Computed values

With r2SCAN, we obtain for Ru2Ir (Cmcm) an ε1 at 633 nm of 7.5 and an optical dielectric constant (imaginary part, 633 nm) of 45. Calculations on orthorhombic Ba5Ge2Br2 (Cmce, orthorhombic) with r2SCAN+rVV10 yield a hole mass parallel to the c-axis of 0.45 m₀, a b-axis hole effective mass of 0.47 m₀ and a hole effective mass along [100] of 3.0 m₀. With r2SCAN+U, we obtain for tetragonal LiCuCoF6 (P42nm, tetragonal) an electron eff. mass (ab plane) of 6.2 m₀. Calculations on hexagonal YCo2 (P6/mmm, hexagonal) with r2SCAN yield a total magnetic moment per atom of 0.00 μB per atom. As measured, YCo2 (amorphous) has a saturation moment per atom of 1.07 μB (per Co atom, extrapolated to 0 K). With r2SCAN, we obtain for YMg3Cu8 (R3m) a mean net atomic charge of Y from Bader analysis of 1.55 e, a mean net atomic charge of Mg from Bader analysis of 1.54 e and a mean net atomic charge of Cu from Bader analysis of -0.77 e. With r2SCAN, we obtain for Y2FeCo2 (Immm) a largest on-site spin moment (sphere-integrated) of 2.78 μ_B. Calculations on hexagonal SrMgPd (P-62m, hexagonal) with r2SCAN yield a g(EF) of 0.36 per eV per atom. Calculations on ScTaIr2Sb2 (Pmn21) with HSE06 yield a theoretical lowest direct bandgap of 1.64 eV, a theoretical E_gap with SO coupling of 1.11 eV and a theoretical smallest direct gap including spin–orbit coupling (SOC) of 1.55 eV. With r2SCAN, we obtain for Pd2Au2Sn (Imma) a theoretical E_gap with SO coupling of 0.00 eV. Calculations on Cu5Mn2O10 (P-1) with r2SCAN+U yield a mean net atomic charge of Cu from Bader analysis of 1.22 e, a mean net atomic charge of Mn from Bader analysis of 1.98 e and a mean net atomic charge of O from Bader analysis of -1.01 e. With r2SCAN, we obtain for Ca3InGa (Cmcm) a shear modulus of 18.7 GPa, a Young's modulus E of 46.5 GPa, a ν of 0.24, a ρ of 3.41 g/cm³, a bulk modulus B of 30.0 GPa and a universal anisotropy index (5G_V/GR + KV/KR − 6) of 1.7. With r2SCAN, we obtain for tetragonal Y7Ni16 (I-42m, tetragonal) an ωp of 1.85 eV, a √⟨v_F²⟩ of 1.55 ×10⁵ m/s, a ρλ of 24.7 ×10⁻¹⁶ Ω m², a lowest plasma frequency ωp of 1.50 eV, a maximum plasma energy ħω_p of 2.00 eV and a resistivity × MFP along the best axis of 21.2 ×10⁻¹⁶ Ω m². With HSE06, we obtain for orthorhombic Ca2MnP2 (Ibam, orthorhombic) a theoretical bandgap of 1.96 eV. With r2SCAN+rVV10 shifted to the HSE06 gap, we obtain for monoclinic C8H6Br4 (P21/c, monoclinic) a lowest photon energy with direct absorption coefficient α_dir ≥ 1 μm⁻¹ of 4.16 eV, a theoretical absorption threshold measured from the band-gap energy of 0.06 eV, a lowest photon energy with direct absorption coefficient α_dir ≥ 10 μm⁻¹ of 4.22 eV, a direct optical absorption coefficient α at λ = 589 nm of 0.00 per μm and a η_max of an ideal 0.5 μm thick solar cell (direct transitions only) of 0.0 %. With r2SCAN, we obtain for tetragonal LaPtCuSn2 (P4/nmm, tetragonal) a reflectivity at 450 nm of 45 %, a reflectivity at 550 nm of 49 %, a reflectivity at 633 nm of 49 % and a reflectivity at 650 nm of 49 %. With r2SCAN, we obtain for trigonal Ba2CaO3 (P-3m1, trigonal) a bulk elastic modulus of 84 GPa. Calculations on tetragonal LiTlHg2S4 (I-42m, tetragonal) with r2SCAN+rVV10 yield a stiffness coefficient c11 of 55.1 GPa, a stiffness coefficient c12 of 43.3 GPa, a stiffness coefficient c13 of 43.4 GPa, a stiffness coefficient c33 of 60.1 GPa, a stiffness coefficient c44 of 21.3 GPa and a stiffness coefficient c66 of 20.7 GPa. Calculations on tetragonal Li2Mg2NiRhIn2 (P-4m2, tetragonal) with r2SCAN yield an ε1 at 633 nm of -8.3 and an optical dielectric constant (imaginary part, 633 nm) of 9.7. With r2SCAN, we obtain for triclinic Tl4Sn5S12 (P-1, triclinic) a r2SCAN band gap without spin-orbit coupling of 1.55 eV. Experimentally, it has a band gap of 1.51 eV. Calculations on orthorhombic Ba5GeSb2 (Pnma, orthorhombic) with HSE06 yield a theoretical bandgap of 0.88 eV. With r2SCAN, we obtain for monoclinic Ag2AuSn4 (C2/m, monoclinic) a stiffness coefficient c46 of 4.7 GPa. Calculations on tetragonal BaSrTi2OSe2F2 (I4mm, tetragonal) with r2SCAN yield a total magnetic moment per atom of 0.00 μB per atom. Calculations on orthorhombic Ir2AgZn3 (Cmmm, orthorhombic) with r2SCAN yield a density of states at the Fermi level with spin-orbit coupling of 0.17 per eV per atom. Calculations on rhombohedral Na3GaNp3S8 (R-3m, rhombohedral) with r2SCAN yield a density of states at the Fermi level with spin-orbit coupling of 0.16 per eV per atom.